Simulation summary

[Boltzmann equation in r²SCAN] Li2SiO3 (Cmc21): r2SCAN BTE coherent share of κ_lat at 300 K = 3.45 %, anisotropy factor κ_lat(max)/κ_lat(min) at T = 300 K from the BTE with the r2SCAN meta-GGA = 1.49, lowest principal lattice thermal conductivity at 300 K from the phonon Boltzmann equation with r2SCAN force constants = 10.99 W/mK, r2SCAN Boltzmann-equation mean phonon linewidth relative to frequency at 300 K = 1.40 %, average κ_L at 300 K (BTE, r2SCAN) = 13.36 W/mK, isotropically averaged lattice contribution to the thermal conductivity for a crystallite size of 20 nm at 300 K (DFT, r2SCAN) = 5.35 W/mK
[strained cells' stresses (r²SCAN)] MgZnO2 (Pna21), temperature: 900, bands: hse06, carriers: electrons, doping: 19: longitudinal elastic modulus (AMSET input) = 198 GPa
[r²SCAN+rVV10] BeCd3S4 (Pmn21): formation energy from the elements = -0.88 eV atom⁻¹
[r²SCAN+U] NaSrVF6 (P212121): incompressibility = 38 GPa
[r²SCAN+rVV10] AgBSe2 (C2): incompressibility = 76 GPa
[r²SCAN+DMFT at 600 K with a fixed double counting] Co9Zr2Hf (R-3m): relative change in ρ at one-tenth of the assumed scattering rate = 65 %
[r²SCAN+U] Zn2Fe7O12 (I41/amd): maximum local moment m_max = 4.02 Bohr magnetons, μ_0M = 1.33 T, energy of the lowest non-ferromagnetic order relative to the ferromagnetic state = -45 meV per magnetic atom
[r²SCAN] (100)-oriented Cu2AgAsTe4 surface (I-4): surface energy γ = 0.29 J m⁻²
[r²SCAN] (10-1)-oriented Y6CN2 surface (C2/m): workfunction = 2.51 eV
[PBEsol] Co3Mn2Si (P63/mmc): incompressibility = 198 GPa
[PBEsol] Ni2Co7 (P-31m): mean spin polarization of the phonon-limited electrical conductivity = 95 %, maximum current spin polarization in any direction (electron–phonon scattering only) = 95 %, magnitude of the average transport spin polarization (electron–phonon scattering only) = 95 %, intrinsic (phonon-limited) resistivity along the easy transport direction at 300 K = 2.13 μΩ cm
[r²SCAN] BaSiP2 (C2/c): density ρ = 3.80 g/cm3, energy relative to competing phases = -16 meV per atom, E_coh per atom = 4.25 eV atom⁻¹
[ensemble Monte Carlo (on r²SCAN's valleys corrected by HSE06)] HgIn2Se4 (I-4): electron drift velocity reduction from E_peak to 2E_peak = 30 %, electron peak velocity v_peak = 1.58 10⁷ cm/s, field E at which electron v_d reaches 90% of v_max = 17 kV/cm, μ_e along the field (Monte Carlo) = 830 cm²/(V s), field E_peak of maximum electron drift velocity = 22 kV/cm, average electron energy at 100 kV/cm = 1.044 eV
[r²SCAN] Ti3InN2 (P63/mmc): electrical resistivity due to phonon scattering at 300 K in the direction of highest conductivity (r²SCAN plus any spin-orbit coupling correction) = 74.67 μΩ cm
[r²SCAN] (331)-oriented Al2Th surface (Fd-3m): workfunction = 3.38 eV
[r²SCAN] Ti3ScN4 (I4/mmm): incompressibility = 273 GPa